Computed values

product complex of the gas-phase protolysis Ir(acac)3 + HI → Ir(acac)2I + Hacac, singlet; Hacac: acetylacetone (enol), acac: acetylacetonate by ωB97M-V//ωB97X-D3(BJ) (remark: not checked against measurements) => 298 K enthalpy referenced to the isolated reactants -53.5 kJ/mol